Calculated properties

When Tl3InCl6 (space group R-3) is calculated with PBEsol, harmonic, the PBEsol frequency of the lowest zone-center optical mode (imaginary given as negative) is 34 cm-1, the PBEsol wavenumber of the highest mode at q = 0 with no LO-TO correction is 265 cm-1, the PBEsol frequency of the softest cell-doubling mode (negative values denote imaginary modes) is 6 cm-1, the most negative phonon frequency (PBEsol, 0 if no imaginary modes) is 0 cm-1, the maximum phonon frequency (PBEsol) is 273 cm-1 and the mean vibrational frequency calculated with the PBEsol functional is 104 cm-1.
When SrNi3P3 (space group Pm-3n) (element: Sr) is calculated with PBEsol, harmonic, the PBEsol frequency of the lowest zone-center optical mode (imaginary given as negative) is -188 cm-1, the PBEsol wavenumber of the highest mode at q = 0 with no LO-TO correction is 446 cm-1, the PBEsol frequency of the softest cell-doubling mode (negative values denote imaginary modes) is -127 cm-1, the most negative phonon frequency (PBEsol, 0 if no imaginary modes) is -188 cm-1 and the maximum phonon frequency (PBEsol) is 448 cm-1.
When LiBaSF (space group P4/nmm, No. 129) is calculated with PBEsol, harmonic, the PBEsol frequency of the lowest zone-center optical mode (imaginary given as negative) is 81 cm-1, the PBEsol wavenumber of the highest mode at q = 0 with no LO-TO correction is 438 cm-1, the PBEsol frequency of the softest cell-doubling mode (negative values denote imaginary modes) is 42 cm-1, the most negative phonon frequency (PBEsol, 0 if no imaginary modes) is 0 cm-1, the maximum phonon frequency (PBEsol) is 449 cm-1 and the mean vibrational frequency calculated with the PBEsol functional is 217 cm-1.